Computed values

compound; space group; system; functional; remark; result; expt.
TlCuZrS3; Cmcm; -; GW (G0W0@r²SCAN); -; "calculated least direct gap 1.64 eV; calculated band gap with spin-orbit coupling 1.62 eV; calculated least direct gap with spin-orbit coupling 1.63 eV"; -
PtCo₃; C2/m; -; DFT (r2SCAN); -; "field gradient Vzz (Pt) -8.18 ×10²¹ V/m²; field gradient's asymmetry (Pt) 0.93"; -
Ni₂Cr; Cmcm; -; r²SCAN + SOC; -; "orbital moments (spins along [1 −0.56 0], Cr) 0.005 μB; orbital moments (spins along [1 0.06 0], Cr) 0.009 μB"; -
γ′-GaSe; R-3m; holes; HSE06 + SOC; -; Seebeck coefficient at 900 K (doping 1e+20 per cm³) 188 μV/K; -
Cu₂Sr₃O₆; I4/mmm; -; DFT (r2SCAN); -; "Neel temperature 122 K; mean field temperature 244 K; magnon bandwidth 116 meV"; -
2D heterostructure MgAl₂S₄/Bi₂Te₂S; -; -; r²SCAN+rVV10 with HSE06 band edges; this method failed a lab check: barrier for holes; hole barrier from the lower sheet into the upper 0.372 eV; -
Fe₂ZnBa₂F₁₄; Pc; -; r²SCAN+U; -; "effective density of valence states at 300 K 7.5e+20 per cm³; distance to the next valence band of its spin 0.00 eV; distance to the valence top of the other spin 0.55 eV"; -
TiHfBa₂O₆; P4mm; point defect Ti(Hf), in the growth that favours it most; r²SCAN with HSE06 band edges; -; "formation energy with Fermi level at valence band top (charge +1) -0.38 eV; formation energy with Fermi level at valence band top (charge 0) 0.12 eV; formation energy with Fermi level at valence band top (charge -1) 3.77 eV; formation energy with Fermi level at valence band top (charge -2) 8.17 eV"; -
V1.5Mn0.5O5; Pmmn; random alloy; r²SCAN+rVV10; -; net spin moment 0.00 μB/atom; -
ErS₂; P4/nmm; -; DFT (r2SCAN); -; daylight through a 10 nm film 69 %; -
scheelite-type LuVO4; I41/a; Mo on V's site, in the growth that favours it most; r²SCAN with HSE06 band edges; further charges may be stable; formation energy with Fermi level in mid gap -1.13 eV; -
AuNiMn₄N₂; P-6m2; -; DFT (r2SCAN); -; "quadrupole coupling size (Au) 69.9 MHz; highest NQR line (Au) 38.4 MHz"; -
Cr₃Mo₂C₂; C2/m; -; r²SCAN + SOC; -; "magnetic anisotropy constant 0.12 MJ/m³; magnetic anisotropy energy 0.056 meV per magnetic atom"; -
PtNi₂Sb; P4/mmm; -; DFT (r2SCAN); -; field gradient's asymmetry (Sb) 0.28; -
A15 SnV₃; Pm-3n; -; r²SCAN0; -; energy of formation -0.66 eV per atom; formation enthalpy = -66.9 kJ/mol (cubic, 298 K)
Cu2CdSnSe2S2; C2; -; DFT (r2SCAN); -; "rms displacement along one axis at 298 K (Cu) 0.139 Å; rms displacement along one axis at 298 K (Cd) 0.127 Å; rms displacement along one axis at 298 K (Sn) 0.099 Å; rms displacement along one axis at 298 K (Se) 0.106 Å; rms displacement along one axis at 298 K (S) 0.106 Å"; -
GaSr₃P₃; Cmce; -; HSE06 + SOC; -; undoped conductivity over relaxation time (600 K) 6.7e-06 ×10¹⁸ per Ω m s; -
O₂FeF₆; P-1; -; r²SCAN+rVV10; -; "hole mass (at 11° from c) 8.3 m_e; hole mass (at 12° from b) 46 m_e"; -
Pd₁₅Fe₄Mn; P4/mmm; -; r²SCAN + SOC; -; "magnetic anisotropy constant 0.029 MJ/m³; magnetic anisotropy energy 0.010 meV per magnetic atom"; -
In3PO4; P63; -; DFT (r2SCAN); -; "switching barrier upper bound 61.4 meV/atom; polar well depth upper bound 48.6 meV/atom; non-polar reference's energy above the crystal 48.6 meV/atom"; -
Np₂AgLi₃Se₆; C2/m; -; DFT (r2SCAN); -; volume 23.0 Å³ per atom; -
amorphous Ti61Si27P12; -; -; DFT (r2SCAN); a learned potential made the glass; Young's modulus 143.929 GPa; -
Ba2IrPtSn4; Amm2; 193Ir Mössbauer spectrum; DFT (r2SCAN); -; "quadrupole splitting (Ir) -1.80 mm/s; field gradient Vzz (Ir) -10.5 ×10²¹ V/m²; field gradient's asymmetry (Ir) 0.84"; -
SnRuCoMn; F-43m; -; r²SCAN + SOC; -; "orbital moments (spins along [1 −1 1], Mn) 0.022 μB; orbital moments (spins along [1 −1 1], Co) 0.049 μB; orbital moments (spins along [1 −1 1], Ru) -0.002 μB; orbital moments (spins along [1 −1 1], Sn) -0.002 μB; orbital moments (spins along [110], Mn) 0.023 μB"; -